First-principles data

## cubic IrMo₆Si (space group Pm3̄, No. 200), wavelength: 633, thickness: 10
r2SCAN results
C* value in CIELAB colour space: 2
solar absorptance of a flat surface: 34 %
visible light transmittance of a film 10 nm thick: 9 %
width of the photon-energy interval showing hyperbolic behaviour: 0.00 eV
absolute reflectance anisotropy between polarizations at 633 nm: 0 points